Calculated properties

Crystal, Space group, Method, net spin moment [μB/atom]
Rb2InPuCl6, "P2_1/c, #14", r²SCAN+rVV10, 0.50
Tl2PbPu3O12, "P-1, #2", r²SCAN+U, 0.11
Ag2Cr3TaS8, "R-3m, #166", r2SCAN meta-GGA, 0.00
Sr2EuAsCl3, "P4/mmm, #123", r²SCAN+rVV10, 0.00
Rb2NaPuOF5, "I4mm, #107", r²SCAN+U, 0.40
BaSr3Zn, "C2/m, #12", r2SCAN meta-GGA, 0.17
MnNiCuAl, "F-43m, #216", r2SCAN meta-GGA, 1.02
Nb2CrRh9, "P4/mmm, #123", r2SCAN meta-GGA, 0.00
NiTeO4, "Imma, #74", r²SCAN+U, 0.00
Eu5Re2O12, "C2/m, #12", r2SCAN meta-GGA, 1.74
NaCuPuTe3, "Cmcm, #63", r²SCAN+rVV10, 0.00
Y5Bi3, "P6_3/mcm, #193", r²SCAN+rVV10, 0.16
ScHfZr4Si4, "P4/m, #83", r2SCAN meta-GGA, 0.12
C18H12N2NiS2, P21/c, r²SCAN+rVV10, 0.06
Sr2MnCl6, "P2_1/c, #14", r²SCAN+U+rVV10, 0.00
Ti8AuSn2, "C2/m, #12", r2SCAN meta-GGA, 0.00